First-principles data

crystal, system, theory, remark, result
N occupying the oxygen site in amorphous 1:1:2 In-Ga-Zn oxide, "at an O site originally bonded to Ga at 1.88 Å, Zn at 2.02 Å, Zn at 2.07 Å, Zn at 2.08 Å", r2SCAN, "a learned potential made the glass; not checked against measurements, and a related check on crystals missed; a single hole may be bound too weakly; one site in one model; may include the glass's own relaxation; includes a lasting rearrangement of the glass; the holes would rather be in the valence band", effective correlation energy U 0.41 eV
the gas-phase dissociation C3H6⁺ → C2H3 + CH3⁺, parent molecule: propene, ωB97M-V//ωB97X-D3(BJ), not checked against measurements, dissociation energy at 0 K 4.62 eV